Computed values

alpha-aluminum(III) oxide (R3̄c), defect pair of a carbon dopant on an oxygen site and a zinc dopant on an aluminum site, charge 0, spin 1/2, about C1 symmetry, nucleus: Zn with 4 O at 1.93 to 2.11 Å, part of the defect, 2.46 Å from the atom with the most spin by HSE06 (remark: this charge is never the stable one) → quadrupole coupling eQVzz/h of ⁶⁷Zn 19.4 MHz, field-gradient asymmetry η 0.22, net spin on the atom (in its Voronoi cell) 0.033 electrons, net p spin on the atom (in its PAW sphere) 0.005 electrons, net d spin on the atom (in its PAW sphere) 0.017 electrons